Calculated properties

At the r2SCAN level, Ge₂Hf₃SiN₈ [Pm, no. 6] (remark: doubtful: it includes the strain energy of another functional's geometry) shows a mixing energy relative to GeSi₂N₄ and GeHf₂N₄ in the Pm structure of 34.32 meV/atom.
At the PET-OMAD-S (machine-learned potential) level, GeHfSiN4 [Pm] (remark: doubtful: the cell and its end members may not have kept one structure) shows a mixing energy relative to GeSi₂N₄ and GeHf₂N₄ in the Pm structure of 31.85 meV/atom.